DFT results

monoclinic HfO2 (space group P21/c, no. 14), substitutional Fe impurity at the Hf site, charge +2, spin 3, about C1 symmetry, nucleus: O with 1 Fe at 1.95 Å and 3 Hf at 2.24 to 2.64 Å, 1.95 Å from the atom with the most spin; r2SCAN on HSE06 geometries (remark: a lower, rearranged state exists; in a test radical the isotropic part was over 25% off the all-electron value); ¹⁷O isotropic hyperfine coupling constant: -7.90 MHz; ¹⁷O dipolar hyperfine coupling T (A∥ = a_iso + 2T): -3.29 MHz
θ-Al2O3 (space group C2/m, no. 12), O vacancy, charge -1, spin 1/2, on the O site with 3 Al at a mean 1.79 Å, about Cs symmetry, nucleus: O with 4 Al at 1.80 to 2.00 Å, 1.96 Å from the atom with the most spin; r2SCAN on HSE06 geometries (remark: in a test radical the isotropic part was over 25% off the all-electron value); ¹⁷O isotropic hyperfine coupling constant: -4.25 MHz; ¹⁷O dipolar hyperfine coupling T (A∥ = a_iso + 2T): -0.29 MHz